Computed values

Q: What does r2SCAN give for a Si dangling bond (backed by three Si, a centre of the Pb family) near the interface of SiO2 on Si0.75Ge0.25(110) strained to Si (0.9 Å into the Si0.75Ge0.25 from interface 1, total charge 0, reaction: Si• + NH3 → Si-NH2 + H) (remark: one path at one site in one model; the bonds that change differ from those named; the released atom ends up bonded, not free; the products have a lower arrangement; only H's modes are counted; not checked against measurements)?
A: The zero-point correction to the forward barrier (with hydrogen) is -0.242 eV, the zero-point correction to the forward barrier (with deuterium) is -0.171 eV, the zero-point correction to the reverse barrier (with hydrogen) is -0.056 eV, the zero-point correction to the reverse barrier (with deuterium) is -0.040 eV, the zero-point correction to the reaction energy (with hydrogen) is -0.186 eV and the zero-point correction to the reaction energy (with deuterium) is -0.131 eV.

Task: estimate the rev-vdW-DF2 result for Ta(N(CH3)2)5(NH3)* → Ta(N(CH3)2)5* + NH3* on N-terminated ε-TaN(10-11).
Answer: zero-point correction to the forward barrier 0.04 eV

Task: estimate the r2SCAN result for an O-vacancy defect near the HfO2(100) (orthorhombic)/SiO2 (amorphous) interface (5.0 Å into the amorphous SiO2 from interface 1, total charge +1, reaction: Si-H-Si → Si-Si + H on a nearby anion) (remark: one path at one site in one model; may include a change elsewhere in the stack; the end differs between HSE06 and r2SCAN; only H's modes are counted; not checked against measurements).
Answer: zero-point correction to the forward barrier (with hydrogen) -0.069 eV, zero-point correction to the forward barrier (with deuterium) -0.048 eV, zero-point correction to the reverse barrier (with hydrogen) -0.146 eV, zero-point correction to the reverse barrier (with deuterium) -0.103 eV, zero-point correction to the reaction energy (with hydrogen) 0.077 eV and zero-point correction to the reaction energy (with deuterium) 0.055 eV

Q: What does rev-vdW-DF2 give for the reaction Mo((CH3)3CN)2(N(CH3)2)2* + H* → Mo((CH3)3CN)2(N(CH3)2)* + HN(CH3)2* on Si-terminated Mo3Si(110) (remark: a lower path, on which other bonds change too, may exist)?
A: The zero-point correction to the forward barrier is -0.08 eV.

Q: What does r2SCAN give for a three-Ga-backed N dangling-bond trap near the HfO2-on-GaN(0001) interface (1.2 Å into the GaN from interface 2, the N face, (000-1), of GaN against HfO2, total charge +1, reaction: among the atoms of N-H + H on an anion, a step that breaks N-H and O-H and forms N-H and O-H) (remark: one path at one site in one model; a more direct path may be much lower; only H's modes are counted, with one too many at the saddle; not checked against measurements)?
A: The zero-point correction to the forward barrier (with hydrogen) is -0.124 eV, the zero-point correction to the forward barrier (with deuterium) is -0.088 eV, the zero-point correction to the reverse barrier (with hydrogen) is -0.123 eV, the zero-point correction to the reverse barrier (with deuterium) is -0.087 eV, the zero-point correction to the reaction energy (with hydrogen) is 0.000 eV and the zero-point correction to the reaction energy (with deuterium) is 0.000 eV.

Q: What does r2SCAN give for a regular Si-O bond near the interface of SiO2 on Si(001) (0.5 Å into the Si from interface 1, total charge 0, reaction: Si-O + H2 → Si-H + H-O) (remark: one path at one site in one model; only H's modes are counted; not checked against measurements)?
A: The zero-point correction to the forward barrier (with hydrogen) is 0.003 eV, the zero-point correction to the forward barrier (with deuterium) is 0.002 eV, the zero-point correction to the reverse barrier (with hydrogen) is -0.144 eV, the zero-point correction to the reverse barrier (with deuterium) is -0.102 eV, the zero-point correction to the reaction energy (with hydrogen) is 0.147 eV and the zero-point correction to the reaction energy (with deuterium) is 0.104 eV.

Task: estimate the r2SCAN result for a near-interface Si dangling bond backed by three N, Si3N4 on the polar faces of Al0.25Ga0.75N (5.1 Å into the amorphous Si3N4 from interface 2, the N face, (000-1), of Al0.25Ga0.75N against Si3N4, total charge 0, reaction: Si• + NH3 → Si-NH2 + H) (remark: one path at one site in one model; the bonds that change differ from those named; only H's modes are counted, with one too many at the saddle; not checked against measurements).
Answer: zero-point correction to the forward barrier (with hydrogen) -0.208 eV, zero-point correction to the forward barrier (with deuterium) -0.147 eV, zero-point correction to the reverse barrier (with hydrogen) 0.054 eV, zero-point correction to the reverse barrier (with deuterium) 0.038 eV, zero-point correction to the reaction energy (with hydrogen) -0.262 eV and zero-point correction to the reaction energy (with deuterium) -0.186 eV

Task: estimate the rev-vdW-DF2 result for the reaction Ru(chd)(CO)3* + O* → Ru(cyclo[CH2CHCHCHCHCH])(CO)3* + OH* on Ru(10-15) (chd: 1,3-cyclohexadiene) (remark: the barrier may be far too high, as the path may not begin at the reactant's lowest pose).
Answer: zero-point correction to the forward barrier -0.15 eV

Task: estimate the rev-vdW-DF2 result for the reaction Ru(acac)2(CO)2* → Ru(acac)2(CO)* + CO* on Al-terminated RuAl(100) (acac: acetylacetonate) (remark: the barrier may be far too high, as the path may not begin at the reactant's lowest pose).
Answer: zero-point correction to the forward barrier -0.07 eV

Q: What does r2SCAN give for an O vacancy near the interface of amorphous Hf0.5Zr0.5O2 on amorphous SiO2 (5.6 Å into the amorphous Hf0.5Zr0.5O2 from interface 1, total charge +1, reaction: H in the O vacancy → the vacancy + H on a nearby anion) (remark: one path at one site in one model; an end point may not be fully relaxed; may include a change elsewhere in the stack; a lower spin state wasn't relaxed; only H's modes are counted; not checked against measurements)?
A: The zero-point correction to the forward barrier (with hydrogen) is -0.059 eV, the zero-point correction to the forward barrier (with deuterium) is -0.042 eV, the zero-point correction to the reverse barrier (with hydrogen) is -0.149 eV, the zero-point correction to the reverse barrier (with deuterium) is -0.105 eV, the zero-point correction to the reaction energy (with hydrogen) is 0.090 eV and the zero-point correction to the reaction energy (with deuterium) is 0.064 eV.

Q: What does rev-vdW-DF2 give for the reaction Ni(iPr-amd)2* → Ni(CH3CH(CH2)NC(CH3)NCH(CH3)CH3)(iPr-amd)* + H* on Al/Ni-terminated NiAl(110) precovered with 0.6 iPr-amd per nm² (1.64 nm² cell, iPr-amd: N,N'-diisopropylacetamidinate)?
A: The zero-point correction to the forward barrier is -0.17 eV.

Task: estimate the r2SCAN+rVV10 result for a singly coordinated O bonded to one Hf near the a-HfO2/monolayer MoS2 interface (1.4 Å into the amorphous HfO2 from interface 1, total charge 0, reaction: O-H + H′2 → O-H′ + HH′) (remark: one path at one site in one model; more than one step, with one saddle converged; only H's modes are counted; not checked against measurements).
Answer: zero-point correction to the forward barrier (with hydrogen) -0.120 eV, zero-point correction to the forward barrier (with deuterium) -0.085 eV, zero-point correction to the reverse barrier (with hydrogen) -0.119 eV, zero-point correction to the reverse barrier (with deuterium) -0.084 eV, zero-point correction to the reaction energy (with hydrogen) -0.001 eV and zero-point correction to the reaction energy (with deuterium) -0.001 eV

Q: What does r2SCAN give for the •Si≡C3 defect near the interface of SiO2 on polar-face 4H-SiC in model 3 (0.6 Å into the 4H-SiC from interface 1, the Si face, (0001), of 4H-SiC against SiO2, total charge -1, reaction: Si-H + H in a bond of the channel → bare Si + H2) (remark: one path at one site in one model; the bonds that change differ from those named; only H's modes are counted; the same calculation in HSE06 missed its lab check)?
A: The zero-point correction to the forward barrier (with hydrogen) is -0.087 eV, the zero-point correction to the forward barrier (with deuterium) is -0.062 eV, the zero-point correction to the reverse barrier (with hydrogen) is 0.046 eV, the zero-point correction to the reverse barrier (with deuterium) is 0.033 eV, the zero-point correction to the reaction energy (with hydrogen) is -0.134 eV and the zero-point correction to the reaction energy (with deuterium) is -0.094 eV.

Q: What does rev-vdW-DF2 give for the reaction MoH2Cp2* → MoH2(cyclo[CCHCHCHCH])(Cp)* + H* on Mo(110) precovered with 6.8 O per nm² (simulation cell of 1.75 nm² in the surface plane)?
A: The zero-point correction to the forward barrier is -0.17 eV.

Q: What does r2SCAN give for an O3≡Si• dangling bond near the SiO2/Si0.5Ge0.5(001) interface, with the Si0.5Ge0.5 pseudomorphically strained to Si (3.6 Å into the amorphous SiO2 from interface 2, total charge 0, reaction: Si-F + H2O → Si-OH + HF) (remark: one path at one site in one model; the products have a lower arrangement; only H's modes are counted; not checked against measurements)?
A: The zero-point correction to the forward barrier (with hydrogen) is -0.143 eV, the zero-point correction to the forward barrier (with deuterium) is -0.101 eV, the zero-point correction to the reverse barrier (with hydrogen) is -0.110 eV, the zero-point correction to the reverse barrier (with deuterium) is -0.078 eV, the zero-point correction to the reaction energy (with hydrogen) is -0.033 eV and the zero-point correction to the reaction energy (with deuterium) is -0.024 eV.